r²SCAN+rVV10 gives Rb2MgGaSb2 (Ibam) an unscreened Drude plasma energy of 2.34 eV, a minimum unscreened plasma energy over polarizations of 0.08 eV, an energy of the lowest plasmon mode of 0.92 eV, an interband absorption onset energy of 1.32 eV, an optical transparency window width ΔE above the plasmon of 0.40 eV and an absorptance averaged over the solar spectrum in the opaque limit of 64 %.
r²SCAN+rVV10 predicts that Ag3Br2Cl2 (P-1) has an unscreened Drude plasma energy of 2.22 eV, a minimum unscreened plasma energy over polarizations of 0.33 eV, an energy of the lowest plasmon mode of 2.03 eV, an optical transparency window width ΔE above the plasmon of 1.99 eV, an absorptance averaged over the solar spectrum in the opaque limit of 63 % and a visible transmittance T_vis at a film thickness of 10 nm of 97 %.
r2SCAN gives Nb8Ga (Fmmm) an unscreened Drude plasma energy of 3.74 eV, a minimum unscreened plasma energy over polarizations of 3.23 eV, an energy of the lowest plasmon mode of 13.72 eV, a Q_LSP (−ε′/ε″) at 633 nm of 0.48, an absorptance averaged over the solar spectrum in the opaque limit of 31 % and a visible transmittance T_vis at a film thickness of 10 nm of 21 %.
r2SCAN predicts that Ta3B2As (P63/mmc) has an unscreened Drude plasma energy of 2.75 eV, a minimum unscreened plasma energy over polarizations of 2.23 eV, an energy of the lowest plasmon mode of 22.11 eV, an absorptance averaged over the solar spectrum in the opaque limit of 46 %, a visible transmittance T_vis at a film thickness of 10 nm of 23 % and an energy width ΔE of the hyperbolic window of 0.00 eV.
r2SCAN gives Au4SnSb (F-43m) an unscreened Drude plasma energy of 5.04 eV, an energy of the lowest plasmon mode of 11.91 eV, an absorptance averaged over the solar spectrum in the opaque limit of 38 %, a visible transmittance T_vis at a film thickness of 10 nm of 19 % and an average interband dielectric loss factor ε″ over the 800–2500 nm band of 42.
r2SCAN gives TaNi4Ga3 (R-3m) an unscreened Drude plasma energy of 4.13 eV, an energy of the lowest plasmon mode of 16.31 eV, an absorptance averaged over the solar spectrum in the opaque limit of 46 %, a visible transmittance T_vis at a film thickness of 10 nm of 25 %, an energy width ΔE of the hyperbolic window of 0.00 eV and an average interband dielectric loss factor ε″ over the 800–2500 nm band of 27.
r2SCAN gives WCr4Pt (F-43m) an unscreened Drude plasma energy of 3.66 eV, an energy of the lowest plasmon mode of 12.60 eV, an absorptance averaged over the solar spectrum in the opaque limit of 35 %, a visible transmittance T_vis at a film thickness of 10 nm of 11 % and an average interband dielectric loss factor ε″ over the 800–2500 nm band of 61.
r2SCAN predicts that ordered Ta0.5Nb2.5Sb (P-4m2) has an unscreened Drude plasma energy of 2.42 eV, a minimum unscreened plasma energy over polarizations of 2.36 eV, an energy of the lowest plasmon mode of 20.62 eV, an absorptance averaged over the solar spectrum in the opaque limit of 40 %, a visible transmittance T_vis at a film thickness of 10 nm of 15 % and an energy width ΔE of the hyperbolic window of 0.00 eV.
r2SCAN gives HfCo6Ge6 (P6/mmm) an unscreened Drude plasma energy of 3.46 eV, a minimum unscreened plasma energy over polarizations of 2.21 eV, an absorptance averaged over the solar spectrum in the opaque limit of 46 %, a visible transmittance T_vis at a film thickness of 10 nm of 28 % and an average interband dielectric loss factor ε″ over the 800–2500 nm band of 31.
r2SCAN predicts that Rb2TaPo3O12 (R-3m) has an unscreened Drude plasma energy of 1.60 eV, a minimum unscreened plasma energy over polarizations of 1.52 eV, an energy of the lowest plasmon mode of 21.53 eV, an interband absorption onset energy of 0.58 eV, an absorptance averaged over the solar spectrum in the opaque limit of 83 % and a visible transmittance T_vis at a film thickness of 10 nm of 77 %.
r2SCAN gives ScNi2Sb2 (P4/nmm) an unscreened Drude plasma energy of 3.29 eV, a minimum unscreened plasma energy over polarizations of 3.01 eV, a Q_LSP (−ε′/ε″) at 633 nm of 0.06, an absorptance averaged over the solar spectrum in the opaque limit of 46 %, a visible transmittance T_vis at a film thickness of 10 nm of 28 % and an average interband dielectric loss factor ε″ over the 800–2500 nm band of 29.
r2SCAN predicts that Y2Pt6B (R-3m) has an unscreened Drude plasma energy of 3.58 eV, a minimum unscreened plasma energy over polarizations of 3.16 eV, an energy of the lowest plasmon mode of 12.91 eV, an absorptance averaged over the solar spectrum in the opaque limit of 44 %, a visible transmittance T_vis at a film thickness of 10 nm of 15 % and an energy width ΔE of the hyperbolic window of 0.00 eV.
r²SCAN+rVV10 gives La6IrPt2Br3 (C2/m) an unscreened Drude plasma energy of 2.53 eV, a minimum unscreened plasma energy over polarizations of 1.16 eV, an energy of the lowest plasmon mode of 10.63 eV, an absorptance averaged over the solar spectrum in the opaque limit of 59 %, a visible transmittance T_vis at a film thickness of 10 nm of 58 % and an energy width ΔE of the hyperbolic window of 0.10 eV.
r²SCAN+U gives SrLa2Mn2O7 (I4/mmm) an unscreened Drude plasma energy of 2.26 eV, a minimum unscreened plasma energy over polarizations of 0.24 eV, an energy of the lowest plasmon mode of 11.76 eV, an absorptance averaged over the solar spectrum in the opaque limit of 76 %, a visible transmittance T_vis at a film thickness of 10 nm of 83 % and an energy width ΔE of the hyperbolic window of 0.65 eV.
r2SCAN predicts that Ta2Ni3Zn (P63/mmc) has an unscreened Drude plasma energy of 3.02 eV, a minimum unscreened plasma energy over polarizations of 2.96 eV, an energy of the lowest plasmon mode of 18.48 eV, a Q_LSP (−ε′/ε″) at 633 nm of 0.10, an absorptance averaged over the solar spectrum in the opaque limit of 36 % and a visible transmittance T_vis at a film thickness of 10 nm of 17 %.
r2SCAN predicts that Sc4TaN5 (Immm) has an unscreened Drude plasma energy of 4.55 eV, a minimum unscreened plasma energy over polarizations of 2.21 eV, an energy of the lowest plasmon mode of 2.04 eV, an optical transparency window width ΔE above the plasmon of 0.00 eV, a Q_LSP (−ε′/ε″) at 633 nm of 1.1 and an absorptance averaged over the solar spectrum in the opaque limit of 46 %.
r2SCAN gives CaNiPdAl5 (Imm2) an unscreened Drude plasma energy of 4.93 eV, a minimum unscreened plasma energy over polarizations of 4.63 eV, an energy of the lowest plasmon mode of 14.84 eV, a Q_LSP (−ε′/ε″) at 633 nm of 0.09, an absorptance averaged over the solar spectrum in the opaque limit of 38 % and a visible transmittance T_vis at a film thickness of 10 nm of 23 %.
r2SCAN predicts that Hf6CoAl2 (P-62m) has an unscreened Drude plasma energy of 3.67 eV, a minimum unscreened plasma energy over polarizations of 2.06 eV, an energy of the lowest plasmon mode of 17.12 eV, an absorptance averaged over the solar spectrum in the opaque limit of 45 %, a visible transmittance T_vis at a film thickness of 10 nm of 24 % and an energy width ΔE of the hyperbolic window of 0.00 eV.
r2SCAN predicts that ordered Ba0.5Ca0.5Pd (R-3m) has an unscreened Drude plasma energy of 2.22 eV, a minimum unscreened plasma energy over polarizations of 2.12 eV, an energy of the lowest plasmon mode of 8.03 eV, a Q_LSP (−ε′/ε″) at 633 nm of 0.20, an absorptance averaged over the solar spectrum in the opaque limit of 48 % and a visible transmittance T_vis at a film thickness of 10 nm of 39 %.
r2SCAN predicts that ScAu8Al2 (C2/m) has an unscreened Drude plasma energy of 4.47 eV, a minimum unscreened plasma energy over polarizations of 3.86 eV, a Q_LSP (−ε′/ε″) at 633 nm of 0.39, an absorptance averaged over the solar spectrum in the opaque limit of 32 %, a visible transmittance T_vis at a film thickness of 10 nm of 19 % and an energy width ΔE of the hyperbolic window of 0.00 eV.
r2SCAN predicts that Pt3Cu4 (R-3) has an unscreened Drude plasma energy of 4.88 eV, a minimum unscreened plasma energy over polarizations of 4.82 eV, a Q_LSP (−ε′/ε″) at 633 nm of 0.59, an absorptance averaged over the solar spectrum in the opaque limit of 34 %, a visible transmittance T_vis at a film thickness of 10 nm of 24 % and an energy width ΔE of the hyperbolic window of 0.00 eV.
r2SCAN gives PdCu4Zn4 (I4/mmm) an unscreened Drude plasma energy of 8.51 eV, a minimum unscreened plasma energy over polarizations of 8.32 eV, an energy of the lowest plasmon mode of 11.47 eV, a Q_LSP (−ε′/ε″) at 633 nm of 3.0, an absorptance averaged over the solar spectrum in the opaque limit of 19 % and a visible transmittance T_vis at a film thickness of 10 nm of 52 %.
r2SCAN predicts that La2Ni4SnAs3 (P-4m2) has an unscreened Drude plasma energy of 3.68 eV, a minimum unscreened plasma energy over polarizations of 2.80 eV, an energy of the lowest plasmon mode of 15.18 eV, an absorptance averaged over the solar spectrum in the opaque limit of 48 %, a visible transmittance T_vis at a film thickness of 10 nm of 32 % and an energy width ΔE of the hyperbolic window of 0.00 eV.
r2SCAN predicts that Rh4Cu15Au (P4/mmm) has an unscreened Drude plasma energy of 4.55 eV, a minimum unscreened plasma energy over polarizations of 4.25 eV, a Q_LSP (−ε′/ε″) at 633 nm of 0.47, an absorptance averaged over the solar spectrum in the opaque limit of 32 %, a visible transmittance T_vis at a film thickness of 10 nm of 24 % and an energy width ΔE of the hyperbolic window of 0.00 eV.
r2SCAN predicts that Ir2NbGa (P4/mmm) has an unscreened Drude plasma energy of 6.73 eV, a minimum unscreened plasma energy over polarizations of 6.57 eV, an energy of the lowest plasmon mode of 23.34 eV, an absorptance averaged over the solar spectrum in the opaque limit of 42 %, a visible transmittance T_vis at a film thickness of 10 nm of 18 % and an energy width ΔE of the hyperbolic window of 0.00 eV.
r2SCAN predicts that LaYInSn (Amm2) has an unscreened Drude plasma energy of 2.77 eV, a minimum unscreened plasma energy over polarizations of 1.91 eV, an energy of the lowest plasmon mode of 12.35 eV, an absorptance averaged over the solar spectrum in the opaque limit of 54 %, a visible transmittance T_vis at a film thickness of 10 nm of 27 % and an energy width ΔE of the hyperbolic window of 0.00 eV.
r2SCAN predicts that Ca2Pt7GaP3 (I-4m2) has an unscreened Drude plasma energy of 2.39 eV, a minimum unscreened plasma energy over polarizations of 0.85 eV, an energy of the lowest plasmon mode of 15.91 eV, a Q_LSP (−ε′/ε″) at 633 nm of 0.07, an absorptance averaged over the solar spectrum in the opaque limit of 45 % and a visible transmittance T_vis at a film thickness of 10 nm of 24 %.
r2SCAN gives Sc2MgAg2Au2In (P-4m2) an unscreened Drude plasma energy of 4.81 eV, a minimum unscreened plasma energy over polarizations of 4.72 eV, an energy of the lowest plasmon mode of 11.49 eV, a Q_LSP (−ε′/ε″) at 633 nm of 0.57, an absorptance averaged over the solar spectrum in the opaque limit of 39 % and a visible transmittance T_vis at a film thickness of 10 nm of 40 %.
r2SCAN gives Nd2Ni12P7 (P-6) an unscreened Drude plasma energy of 2.02 eV, a minimum unscreened plasma energy over polarizations of 1.33 eV, an energy of the lowest plasmon mode of 18.63 eV, a Q_LSP (−ε′/ε″) at 633 nm of 0.03, an absorptance averaged over the solar spectrum in the opaque limit of 45 % and a visible transmittance T_vis at a film thickness of 10 nm of 33 %.
r2SCAN gives HfCo4Al8 (I4/mmm) an unscreened Drude plasma energy of 3.32 eV, a minimum unscreened plasma energy over polarizations of 3.09 eV, an energy of the lowest plasmon mode of 18.78 eV, a Q_LSP (−ε′/ε″) at 633 nm of 0.02, an absorptance averaged over the solar spectrum in the opaque limit of 43 % and a visible transmittance T_vis at a film thickness of 10 nm of 36 %.
r2SCAN predicts that ScZr4Ru (C2/m) has an unscreened Drude plasma energy of 3.04 eV, a minimum unscreened plasma energy over polarizations of 2.96 eV, an energy of the lowest plasmon mode of 15.91 eV, an absorptance averaged over the solar spectrum in the opaque limit of 41 %, a visible transmittance T_vis at a film thickness of 10 nm of 19 % and an energy width ΔE of the hyperbolic window of 0.00 eV.
r2SCAN predicts that Hf3Ir7Si4 (C2/m) has an unscreened Drude plasma energy of 2.88 eV, a minimum unscreened plasma energy over polarizations of 2.44 eV, an energy of the lowest plasmon mode of 23.56 eV, an absorptance averaged over the solar spectrum in the opaque limit of 49 %, a visible transmittance T_vis at a film thickness of 10 nm of 23 % and an energy width ΔE of the hyperbolic window of 0.00 eV.